{"formula": "HfCp2Me2 adsorbed on bare Ru(0001)", "case": "coverage 0.99 per nm², reacted: split into HfC11H13 (on Ru) and CH3 (on Ru), 1 Hf-C bond opened and 1 Hf-H bond formed", "xc": "rev-vdW-DF2", "remark": "the same calculation in r2SCAN+rVV10 missed its lab check; other products may be lower", "reactive adsorption energy relative to the gas-phase molecule (negative = exothermic) [eV]": -2.59}
{"formula": "NMe3 adsorbed on amorphous SiO2 with 4.1 OH per nm²", "case": "coverage 0.69 per nm², reacted: C3H10N (with H from the surface, unbound)", "xc": "rev-vdW-DF2//r2SCAN+rVV10", "remark": "the same calculation in r2SCAN+rVV10 missed its lab check; one small patch, and a learned potential made the glass; the surface is metastable, as it has a lower form; other products may be lower", "reactive adsorption energy relative to the gas-phase molecule (negative = exothermic) [eV]": -1.25}
{"formula": "SiMe3F adsorbed on bare C54-TiSi2(001)", "case": "coverage 0.64 per nm², reacted: split into SiC3H9 (on Si and Ti) and F (on Ti), 1 Si-F bond opened", "xc": "optB88-vdW", "remark": "not checked against measurements; the thin slab distorts; the surface is metastable, as it has a lower form; other products may be lower", "reactive adsorption energy relative to the gas-phase molecule (negative = exothermic) [eV]": -1.39}
{"formula": "AlMe2(OiPr) adsorbed on Si0.5Ge0.5(100)-(2×1), with one H on each dimer atom", "case": "coverage 0.82 per nm², reacted: its O on 1 Si, its Al on 1 Ge, inserted into a surface bond, and in the surface 1 Ge-Si bond opened", "xc": "r2SCAN+rVV10", "remark": "not checked against measurements; one random arrangement of the alloy; counts from the monomer, though the vapour can be largely dimers; other products may be lower", "reactive adsorption energy relative to the gas-phase molecule (negative = exothermic) [eV]": -1.21}
{"formula": "SiH₃(NiPr₂)/AlN(101̄0), clean surface", "case": "coverage 1.08 per nm², reacted: split into SiC6H16N (on Al and N) and H (on Al), 1 Si-H bond opened", "xc": "rev-vdW-DF2//r2SCAN+rVV10", "remark": "not checked against measurements; other products may be lower", "reactive adsorption energy relative to the gas-phase molecule (negative = exothermic) [eV]": -3.30}
{"formula": "HCl adsorbed on hydroxylated α-Al2O3(0001), with 5.1 terminal OH and 5.1 bridging OH per nm²", "case": "coverage 0.73 per nm², reacted: split into Cl (unbound) and H (on O), 1 Cl-H bond opened", "xc": "rev-vdW-DF2//r2SCAN+rVV10", "remark": "not checked against measurements; other products may be lower", "reactive adsorption energy relative to the gas-phase molecule (negative = exothermic) [eV]": -1.09}
{"formula": "BCl₃ adsorbed on F-terminated Si(100)-(2×1) with one F per dimer atom", "case": "coverage 0.85 per nm², reacted: split into BFCl2 (with F from the surface, unbound) and Cl (on Si), 1 B-Cl bond opened", "xc": "RPBE-D3//r2SCAN+rVV10", "remark": "not checked against measurements; other products may be lower", "reactive adsorption energy relative to the gas-phase molecule (negative = exothermic) [eV]": -0.62}
{"formula": "H₂O at bare θ-TaN(0001) with Ta termination", "case": "coverage 1.12 per nm², reacted: split into O (on Ta) and 2 × H (on Ta), 2 O-H bonds opened", "xc": "RPBE", "remark": "the same calculation in r2SCAN+rVV10 missed its lab check; the surface is metastable, as it has a lower form; other products may be lower", "reactive adsorption energy relative to the gas-phase molecule (negative = exothermic) [eV]": -4.71}
{"formula": "AlMe2Cl adsorbed on fluorinated β-Ga2O3(010), with 2.9 terminal F and 8.7 bridging F per nm²", "case": "coverage 0.73 per nm², reacted: split into AlCH3 (on F and O), CH3 (on Ga) and Cl (on Ga), 1 Al-C and 1 Al-Cl bonds opened", "xc": "HSE06-D3//r2SCAN+rVV10", "remark": "not checked against measurements; counts from the monomer, though the vapour can be largely dimers; the surface is metastable, as it has a lower form; other products may be lower", "reactive adsorption energy relative to the gas-phase molecule (negative = exothermic) [eV]": -3.45}
{"formula": "SiH₂I₂/Ge(100)-p(2×2), clean surface with buckled dimers", "case": "coverage 0.78 per nm², reacted: split into SiH2I (on Ge) and I (on Ge), 1 I-Si bond opened", "xc": "RPBE-D3//r2SCAN+rVV10", "remark": "the same calculation in r2SCAN+rVV10 missed its lab check", "reactive adsorption energy relative to the gas-phase molecule (negative = exothermic) [eV]": -1.95}
{"formula": "AlMe2Cl adsorbed on bare monoclinic ZrO2(001)", "case": "coverage 0.93 per nm², reacted: split into AlC2H6 (on O) and Cl (on Zr), 1 Al-Cl bond opened", "xc": "HSE06-D3//r2SCAN+rVV10", "remark": "not checked against measurements; counts from the monomer, though the vapour can be largely dimers; the surface is metastable, as it has a lower form; other products may be lower", "reactive adsorption energy relative to the gas-phase molecule (negative = exothermic) [eV]": -4.28}
{"formula": "SiBr4 adsorbed on bare CoSi2(111), ending in a Si-Co-Si trilayer", "case": "coverage 0.91 per nm², reacted: split into SiBr2 (on Co and Si) and 2 × Br (on Co and Si), 2 Br-Si bonds opened", "xc": "rev-vdW-DF2", "remark": "not checked against measurements; other products may be lower", "reactive adsorption energy relative to the gas-phase molecule (negative = exothermic) [eV]": -1.90}
{"formula": "H₂Se on β-Si₃N₄(0001) with surface coverages of 6.0 NH₂/nm² and 6.0 NH/nm²", "case": "coverage 0.67 per nm², reacted: split into SeH (unbound) and H (on N), 1 Se-H bond opened", "xc": "r2SCAN+rVV10", "remark": "not checked against measurements; other products may be lower", "reactive adsorption energy relative to the gas-phase molecule (negative = exothermic) [eV]": -0.39}
{"formula": "acetylacetone (enol) adsorbed on hydroxylated wurtzite ZnO(10-10), with 3.0 terminal OH, 3.0 bridging OH and 3.0 H2O per nm²", "case": "coverage 0.75 per nm², reacted: split into C5H7O2 (on Zn) and H (on O), 1 O-H bond opened", "xc": "HSE06-D3//r2SCAN+rVV10", "remark": "not checked against measurements; other products may be lower", "reactive adsorption energy relative to the gas-phase molecule (negative = exothermic) [eV]": -0.65}
{"formula": "Si₂Cl₆ adsorbed on OH-terminated amorphous HfO₂ (6.7 OH nm⁻²)", "case": "coverage 0.84 per nm², reacted: split into Si2Cl5 (on O) and Cl (unbound), 1 Si-Cl bond opened", "xc": "HSE06-D3//r2SCAN+rVV10", "remark": "not checked against measurements; one small patch, and a learned potential made the glass; other products may be lower", "reactive adsorption energy relative to the gas-phase molecule (negative = exothermic) [eV]": -2.59}
{"formula": "SiMe2Cl2 adsorbed on bare RuAl(110)", "case": "coverage 1.00 per nm², reacted: split into SiC2H6 (on Ru) and 2 × Cl (on Al and Ru), 2 Si-Cl bonds opened", "xc": "r2SCAN+rVV10", "remark": "this method missed its lab check; other products may be lower", "reactive adsorption energy relative to the gas-phase molecule (negative = exothermic) [eV]": -2.71}
{"formula": "WOCl₄ on clean NiSi(010) (Pnma setting, b the shortest axis)", "case": "coverage 0.89 per nm², reacted: split into WOCl3 (on Ni and Si) and Cl (on Si), 1 W-Cl bond opened", "xc": "r2SCAN+rVV10", "remark": "not checked against measurements; the thin slab distorts; the surface is metastable, as it has a lower form; other products may be lower", "reactive adsorption energy relative to the gas-phase molecule (negative = exothermic) [eV]": -3.82}
{"formula": "HCl adsorbed on hydroxylated MgO(111), with 13.1 bridging OH per nm²", "case": "coverage 1.09 per nm², reacted: split into Cl (unbound) and H (on O), 1 Cl-H bond opened", "xc": "HSE06-D3//r2SCAN+rVV10", "remark": "not checked against measurements; other products may be lower", "reactive adsorption energy relative to the gas-phase molecule (negative = exothermic) [eV]": -1.20}
{"formula": "GeH₄ on the unpassivated, Ti-terminated (111) surface of TiN", "case": "coverage 1.08 per nm², reacted: split into GeH (on Ti) and 3 × H (on Ti), 3 Ge-H bonds opened", "xc": "rev-vdW-DF2", "remark": "the same calculation in r2SCAN+rVV10 missed its lab check", "reactive adsorption energy relative to the gas-phase molecule (negative = exothermic) [eV]": -6.17}
{"formula": "atomic F adsorbed on GaN(10-10), with one NH2 on each top Ga and one H on each top N", "case": "coverage 1.01 per nm², reacted: on 1 Ga, H2N came loose from the slab, and in the surface 1 Ga-N bond opened", "xc": "ωB97M-V//r2SCAN+rVV10", "remark": "not checked against measurements; other products may be lower", "reactive adsorption energy relative to the gas-phase molecule (negative = exothermic) [eV]": -2.35}
{"formula": "HBr/InP(110), clean surface", "case": "coverage 0.68 per nm², reacted: split into Br (on In) and H (on P), 1 Br-H bond opened", "xc": "RPBE-D3//r2SCAN+rVV10", "remark": "the same calculation in r2SCAN+rVV10 missed its lab check; other products may be lower", "reactive adsorption energy relative to the gas-phase molecule (negative = exothermic) [eV]": -1.42}
{"formula": "GeH4 adsorbed on bare Co(0001)", "case": "coverage 1.19 per nm², reacted: split into GeH (on Co) and 3 × H (on Co), 3 Ge-H bonds opened", "xc": "vdW-DF2", "remark": "the same calculation in r2SCAN+rVV10 missed its lab check", "reactive adsorption energy relative to the gas-phase molecule (negative = exothermic) [eV]": -1.49}
{"formula": "TiCl4 adsorbed on bare rutile GeO2(110)", "case": "coverage 0.93 per nm², reacted: split into TiCl3 (on Ge and O) and Cl (on Ge), 1 Ti-Cl bond opened", "xc": "RPBE-D3//r2SCAN+rVV10", "remark": "not checked against measurements; depends on the slab's thickness; other products may be lower", "reactive adsorption energy relative to the gas-phase molecule (negative = exothermic) [eV]": -1.36}
{"formula": "adsorbed (CH3)3Ga on a bare Cu₂O(111) surface", "case": "coverage 0.81 per nm², reacted: split into GaC2H6 (on O) and CH3O (with O from the surface, unbound), 1 Ga-C bond opened", "xc": "HSE06-D3//r2SCAN+rVV10", "remark": "not checked against measurements; other products may be lower", "reactive adsorption energy relative to the gas-phase molecule (negative = exothermic) [eV]": -2.47}